DFT results

## reactant complex of the gas-phase ligand exchange SiH3N(CH3)2 + Zn(C2H5)2 → SiH2(CH2CH3)(N(CH3)2) + ZnH(C2H5), singlet
ωB97X-D3(BJ) results
entropy difference ΔS vs. free reactants (298 K, 1 bar): -176.1 J/(mol K)
N–Zn distance for the extra bond between the two reactants: 2.34 Å
bond order (Mayer) of the additional N···Zn bonding interaction between the reactants: 0.16
Hirshfeld partial charge summed over the first reactant's atoms: 0.13 e

## W [Pm-3n], neutral W vacancy
DFT (r2SCAN) results
remark: not checked against measurements
formation energy: 3.76 eV

## the reaction SiH2F* → SiHF* + H* on Mo(110)
harmonic transition-state theory on rev-vdW-DF2 results
remark: this method missed its lab check on barriers
log10 of the forward rate constant in s⁻¹ at 200 °C: 11.3
log10 of the forward rate constant in s⁻¹ at 300 °C: 11.5
log10 of the forward rate constant in s⁻¹ at 400 °C: 11.7
base-10 logarithm of the per-site reverse rate constant in s⁻¹ at 300 °C and unit coverages: 8.4

## parallel bilayer of CdI2-type PbCl2 on InSe sliding from AbbA BcA to AbbA CaB stacking, sites lettered from the bottom, anions in capitals, strained to a common lattice
r²SCAN+rVV10 results
remark: not checked against measurements
cell parameter a: 4.071 Å
in-plane strain εxx = εyy of the InSe layer: 1.64 %
biaxial strain of the CdI2-type PbCl2 layer: -5.37 %
Δ(V_vac,top − V_vac,bottom): -59.9 mV
2D switchable OOP polarization (half the absolute change in dipole moment per area): 0.265 pC/m
interlayer binding energy (in AbbA CaB stacking): 12.38 meV/Å²

## Si4O5N2/Si(001) interface, O atom (bonded to 2 Si at 1.62 to 1.63 Å with an angle of 132°; 4.6 Å into the amorphous Si4O5N2 from the interface) in a stack
PBEsol ΔSCF on HSE06 geometries results
remark: atoms' shifts narrowly missed their lab check; one small model of the interface
oxygen 1s binding energy minus its average over the interior of the amorphous Si4O5N2 layer: -0.03 eV
O 1s BE shift due to initial-state effects, relative to the average BE inside the a-Si4O5N2 layer: 0.02 eV
O 1s final-state shift vs. the mean BE inside the a-Si4O5N2 layer: -0.05 eV

## wurtzite-phase bulk Zn0.67Mg0.33O, ordered alloy with zigzag chains of the rarer cation, stress-free
RPBE on r²SCAN+rVV10 geometries results
remark: not checked against measurements
calculated Eg: 1.83 eV

## IGZO (InGaZnO4) [P2/m], platinum substitutional on gallium (Pt(Ga)), Ga and Zn ordered in rows, charge 0, spin 1/2, about Cs symmetry, nucleus: In with 6 O at 2.14 to 2.23 Å, 3.64 Å from the atom with the most spin, mean of 2 alike
PBEsol on HSE06 geometries results
CQ(¹¹⁵In): 157 MHz
spin density integrated over the atom's Voronoi cell: 0.000 electrons

## migration of the N atom deeper into Ta at its (110) surface, 1.6 N atoms/nm², from its most stable site on the surface to that up to 2.15 Å deep
r²SCAN+rVV10 + harmonic transition-state theory on rescaled rev-vdW-DF2 geometries and vibrations results
common logarithm of the first-order rate constant (s⁻¹) at 200 °C: -3.0
common logarithm of the first-order rate constant (s⁻¹) at 300 °C: -0.2
common logarithm of the first-order rate constant (s⁻¹) at 400 °C: 1.8